First-principles data

Bi at the CSL interface of Cu(111) with two graphene layers (most stable site, one solute atom per 0.66 nm², matched at 12:13 surface cells, rotated by 16.1°, graphene strained by -1.5% and -1.5%) was studied in r2SCAN+rVV10 (remark: an idealized interface, with no sites tried inside the graphene), where its shortest Bi-Cu distance from the solute equals 2.66 Å, its shortest Bi-C distance from the solute equals 3.08 Å, its Bader charge of the Bi solute equals 0.15 e, its Hirshfeld magnetic moment of the Bi solute equals 0.00 μB and its Voronoi volume of the Bi solute equals 17.2 Å³.